Calculated properties

At the r2SCAN on r2SCAN+rVV10 geometries level, a surface N atom (bonded to 2 H, and to O of the adsorbate; 1.1 Å above the adsorbate-free surface's top heavy atom) beside reacted O3 (split into O2 (on Si) and H2NO (with NH2 from the slab, with no bond to the surface)) on β-Si3N4 (0001) with surface densities of 6.0 nm⁻² for NH2 and 6.0 nm⁻² for NH (coverage 0.67 per nm²) (remark: other products may be lower) shows a Bader effective charge of nitrogen in the ground state of -0.40 e.
At the DFT-r2SCAN level, C on N's site next to Si on Al's site in wurtzite AlN (space group P63mc) (charge 0) shows a ⟨q_Bader⟩ over 3 N atoms at 2.3 Å from the defect centre of -2.38 e, a ⟨q_Bader⟩ over 3 Al atoms at 2.4 Å from the defect centre of 2.37 e, a net Bader charge of one aluminum atom located 2.9 Å from the centre of the defect of 2.40 e, a ⟨q_Bader⟩ over 4 Al atoms at 3.2 Å from the defect centre of 2.40 e, a ⟨q_Bader⟩ over 2 N atoms at 3.3 Å from the defect centre of -2.40 e and a ⟨q_Bader⟩ over 2 Al atoms at 3.6 Å from the defect centre of 2.40 e.
According to r2SCAN on r2SCAN+rVV10 geometries, an N atom (in C16H41HfN4; bonded to 2 C and Hf; N-C 1.45 to 1.46 Å, N-Hf 2.08 Å; one of 2 alike) of reacted Hf(NEt2)4 (turned into C16H41HfN4 (with H from the slab, on O)) on amorphous SiO2 surface at a coverage of 4.1 OH per nm² (coverage 0.34 per nm²) (remark: one small patch, and a learned potential made the glass; the surface is metastable, as it has a lower form; other products may be lower) has a Bader effective charge of nitrogen in the ground state of -1.29 e, a Bader charge of N with the core hole (hole charge included) of -1.21 e and an extra electrons in the adsorbate's Bader volumes with the core hole relative to the ground state (overestimate of charge transfer) of 0.07.